KSrPSe3S (Pnma) was studied in r2SCAN+rVV10, where its formation energy equals -1.21 eV per atom.
Within r2SCAN+rVV10, NaGeNS (Pmn21) is found to have a formation energy of -0.64 eV per atom.
Within r2SCAN, Sc2Hf2O7 (Amm2) is found to have a formation energy of -3.73 eV per atom.
Within r2SCAN, KSrH3 (R3c) is found to have a formation energy of -0.44 eV per atom.
PTeI (R3m) was studied in HSE06+D3, where its formation energy equals 0.08 eV per atom.
Within r2SCAN+rVV10, K3Li2Th3P4 (P-3m1) is found to have a formation energy of -1.05 eV per atom.
Mg2Pd5Pb (P4/mmm) was studied in r2SCAN, where its formation energy equals -0.47 eV per atom.
Within r2SCAN+rVV10, CsCu2P (P4/nmm) is found to have a formation energy of -0.28 eV per atom.
Within r2SCAN, ThCoIn5 (P4/mmm) is found to have a formation energy of -0.25 eV per atom.
La2Si6O15 (R-3c) was studied in r2SCAN, where its formation energy equals -3.21 eV per atom.
Within r2SCAN, Cd2BeSi2O7 (P-421m) is found to have a formation energy of -2.44 eV per atom.
Zr7B10N2 (P-3m1) was studied in r2SCAN, where its formation energy equals -1.17 eV per atom.
Within r2SCAN+rVV10, Rb2PtCl6 (Fm-3m) is found to have a formation energy of -1.55 eV per atom. When it is measured, the formation enthalpy is -1245.6 kJ/mol (298 K).
CaCr2B6 (Immm) was studied in r2SCAN, where its formation energy equals -0.44 eV per atom.
La3ThO4F5 (P-43m) was studied in r2SCAN, where its formation energy equals -4.17 eV per atom.
NaCl-type NaH was studied in rev-vdW-DF2, where its formation energy equals -0.26 eV per atom. Experiment gives it a formation enthalpy of -56.275 kJ/mol, or -0.29163 eV/atom (298.15 K).
Rb2ThF6 (P-62m) was studied in r2SCAN, where its formation energy equals -3.88 eV per atom.
Within r2SCAN, ZrCd (Pmma) is found to have a formation energy of -0.12 eV per atom.
Within r2SCAN+rVV10, Cs2NaSbCl6 double perovskite (Fm-3m) is found to have a formation energy of -1.87 eV per atom.
Within rev-vdW-DF2, HfSiTe (P4/nmm) is found to have a formation energy of -0.72 eV per atom.
AcAsO4 (I41/a) was studied in r2SCAN, where its formation energy equals -2.62 eV per atom.
Within r2SCAN, LuBeF5 (I212121) is found to have a formation energy of -3.97 eV per atom.
LaRuH5 (Immm) was studied in r2SCAN, where its formation energy equals -0.45 eV per atom.
Ca2Pd2Ge (Fdd2) was studied in r2SCAN, where its formation energy equals -0.82 eV per atom.
RbPS2Cl2 (C2/c) was studied in r2SCAN+rVV10, where its formation energy equals -0.99 eV per atom.
NaAgTe6 (P4/mmm) was studied in r2SCAN+rVV10, where its formation energy equals -0.18 eV per atom.
NiSi2P3 (Cmc21) was studied in r2SCAN, where its formation energy equals -0.27 eV per atom.
TaPdPt2 (Pmmn) was studied in r2SCAN, where its formation energy equals -0.72 eV per atom.
Cs2ZrAsF3 (P3m1) was studied in r2SCAN, where its formation energy equals -2.52 eV per atom.
Within r2SCAN+rVV10, NaMgBi (P4/nmm) is found to have a formation energy of -0.52 eV per atom.
Within HSE06+D3, InTeCl (Pnnm) is found to have a formation energy of -0.80 eV per atom.
SrSeBr (P21/c) was studied in r2SCAN, where its formation energy equals -1.99 eV per atom.